Calculated properties

binary-encounter-Bethe (BEB) theory on G0W0 levels//ωB97X-D3(BJ) predicts that gaseous Sb(OMe) (name: methoxoantimony) (remark: this method missed its lab check) has a peak electron-impact total ionization cross section (TICS) of 9.69 Å².

binary-encounter-Bethe (BEB) theory on G0W0 levels//ωB97X-D3(BJ) gives gaseous MoCp2Me (name: bis(cyclopentadienyl)(methyl)molybdenum) (remark: not checked against measurements) a peak electron-impact total ionization cross section (TICS) of 35.8 Å² and an electron impact energy at maximum σ_ion of 68 eV.

binary-encounter-Bethe (BEB) theory on G0W0 levels//ωB97X-D3(BJ) predicts that gaseous Al(NH2)3 (name: triamidoaluminium) (remark: this method missed its lab check) has a peak electron-impact total ionization cross section (TICS) of 11.5 Å².

binary-encounter-Bethe (BEB) theory on Hartree-Fock orbitals with an ωB97M-V threshold gives gaseous BCl3(NHMe2) (name: trichloro(dimethylamine)boron) (remark: this method missed its lab check) a peak electron-impact total ionization cross section (TICS) of 18.6 Å².

binary-encounter-Bethe (BEB) theory on G0W0 levels//ωB97X-D3(BJ) gives gaseous NHSiMe3 (name: trimethylsilylaminyl radical) (remark: this method missed its lab check) a peak electron-impact total ionization cross section (TICS) of 15.2 Å².

binary-encounter-Bethe (BEB) theory on Hartree-Fock orbitals with an ωB97M-V threshold predicts that gaseous SiH(NCO) (name: hydrido(isocyanato)silicon) (remark: this method missed its lab check) has a peak electron-impact total ionization cross section (TICS) of 7.68 Å².

binary-encounter-Bethe (BEB) theory on G0W0 levels//ωB97X-D3(BJ) gives gaseous SiH3(NMe2) (name: (dimethylamino)silane) (remark: this method missed its lab check) a peak electron-impact total ionization cross section (TICS) of 12.9 Å².